DFT results

formula, space group, theory, result
SrAl2Sb2O7, "R32, No. 155", "an optimally tuned hybrid (PBE-based, with a spin-orbit correction)", calculated band gap indirectness (E_dir − Eg) from the optimally tuned hybrid 0.37 eV
alpha-CsSO2F, "Pnma, No. 62", "an optimally tuned hybrid (PBE-based, with a spin-orbit correction)", calculated band gap indirectness (E_dir − Eg) from the optimally tuned hybrid 0.02 eV
BaCuSF, "P4/nmm, No. 129", "an optimally tuned hybrid (PBE-based, with a spin-orbit correction)", calculated band gap indirectness (E_dir − Eg) from the optimally tuned hybrid 0.00 eV
Pb2(SO4)F2, "C2/c, No. 15", "an optimally tuned hybrid (PBE-based, with a spin-orbit correction)", calculated band gap indirectness (E_dir − Eg) from the optimally tuned hybrid 0.14 eV
Ca2SF2, "P-3m1, No. 164", an optimally tuned hybrid (PBE-based), calculated band gap indirectness (E_dir − Eg) from the optimally tuned hybrid 0.01 eV; tuned fraction of short-range exact exchange 37.6 %; Wannier function spread (tuning orbital) 2.53 Å²
SrAl4O7, "C2/c, No. 15", "an optimally tuned hybrid (PBE-based, with a spin-orbit correction)", calculated band gap indirectness (E_dir − Eg) from the optimally tuned hybrid 0.00 eV
θ-Al2O3, C2/m, an optimally tuned hybrid (PBE-based), calculated band gap indirectness (E_dir − Eg) from the optimally tuned hybrid 0.31 eV; tuned fraction of short-range exact exchange 36.8 %; Wannier function spread (tuning orbital) 0.85 Å²